Calculations on Al2 B1 Ga1 P4 [Pmm2] with DFT-r2SCAN (remark: without LO-TO splitting) yield a highest Γ-point phonon frequency of 645 cm⁻¹.
With DFT-PBEsol, we obtain for Ag1 F2 Na1 [P2₁/m] (+1% uniaxial strain along [100]) (remark: without LO-TO splitting) a highest Γ-point phonon frequency of 298 cm⁻¹.
With PET-MAD-S 1.6 (machine-learned potential), we obtain for Ca2 Cl6 In1 K1 [R3] (remark: without LO-TO splitting) a highest Γ-point phonon frequency of 257 cm⁻¹.
Calculations on beta-WO₃ [Pbcn] (+0.5% uniaxial strain along [100]) with DFT-r2SCAN (remark: without LO-TO splitting) yield a highest Γ-point phonon frequency of 1079 cm⁻¹.